DFT results

Compound, Space group, Case, Functional, Work function [eV], measured
CoPt, P2/m, "(001) surface, 12.9 Å film", r2SCAN, 5.26, -
fcc In, -, "(111) slab, 8.3 Å thin film", PBE, 3.82, "In (I4/mmm): work function 4.09 eV (polycrystal, photoelectric effect)"
rock-salt VC, Fm-3m, "(001) surface, 14.6 Å film", PBE, 4.27, VC (Fm-3m): work function 3.85 eV (298 K)
Nb₂CN, "Pmmn, no. 59", "(010) slab, 8.8 Å thin film", PBE, 3.31, -
AuLi₂P, "P6₃/mmc, no. 194", "(0001) slab, 15.6 Å thin film", PBE, 1.92, -
AlCuTi, "P3m1, no. 156", "(11-20) slab, 6.9 Å thin film", r2SCAN, 3.71, -
Cu₅Au, -, "(001)-cut slab, around 13 Å thick, {111} surface in the parent cubic setting, substitutional Mg on the outermost Cu sites", PBE, 3.61, -
Pt₂VSe₆, "C2/m, no. 12", "two-dimensional crystal, 1 monolayer", PBE+D3(BJ), 5.17, -